Computed values

compound  symmetry  functional  result
Fe4 Na5 O8  P-4  r2SCAN meta-GGA  net spin moment 0.06 μB/atom
Co4 Li1 Zr1  F-43m  the learned potential PET-OMATPES, at its own relaxed structure and not DFT's  mean atomic volume of the MLFF-optimized structure 13.01 A^3/atom; E_f (MLIP energies, MLIP-relaxed geometries) -0.092 eV per atom; energy relative to competing phases from a machine-learning potential at its own optimized geometries 84 meV/atom